First-principles data

When BaLi4La (space group F-43m) is calculated with DFT-PBEsol, the density is 2.939 g/cm³, the mean distance to the nearest neighbour is 3.278 Å, the lattice constant a is 8.823 Å and the mean distance from the Li site to its 6 nearest neighbours is 3.120 Å.
As measured, YMg (Pm-3m) has a = 3.79 Å (CsCl type, 298 K). When B2 YMg (space group Pm-3m) is calculated with DFT-PBEsol, the density is 3.545 g/cm³, the mean distance to the nearest neighbour is 3.254 Å, the lattice constant a is 3.757 Å and the mean distance from the Mg site to its 8 nearest neighbours is 3.254 Å.